With HSE06 ΔSCF on r²SCAN geometries, we obtain for an In atom (neighbours O at 2.00, 2.13 and 2.15 Å; H at 1.73 Å; nearest metal Zn at 3.29 Å; 1.73 Å from the defect) at an O vacancy holding one H (charge -1; as H on metal; the missing O was bonded to 3 In and 1 Zn; nearest metals Zn at 1.5 Å, Zn at 1.7 Å, Zn at 1.8 Å, Zn at 2.4 Å and Zn at 3.2 Å) in InGaZnO4 in the amorphous phase (remark: not checked against measurements; a learned potential made the glass; metals trap two of the electrons, and in HSE06 such forms are almost never as stable as charge +1; includes a lasting rearrangement of the glass; without the cell's charged background, about 0.2 eV higher per unit of positive charge) an In 3d XPS binding energy shift vs. the mean over In atoms in the defect-free film of -0.13 eV.